| compound | theory | remark | result |
|---|---|---|---|
| the reaction IrCp(CO)2* → IrCp(CO)* + CO* on Ir(211) | harmonic transition-state theory on r2SCAN+rVV10//rev-vdW-DF2 | the same calculation in rev-vdW-DF2 missed its lab check on barriers; it probably has a faster way to split | log10 of the backward rate constant in s⁻¹ (300 °C, per site at unit coverages) 5.0; log10 of the reaction probability per collision from the gas (300 °C) 0.0 |
| surface reaction WO2Cl2(ads) + B(ads) → WO2Cl(ads) + BCl(ads) on W(110) | harmonic transition-state theory on optB88-vdW//rev-vdW-DF2 | the same calculation in rev-vdW-DF2 missed its lab check on barriers | log10 of the backward rate constant in s⁻¹ (300 °C, per site at unit coverages) 6.5 |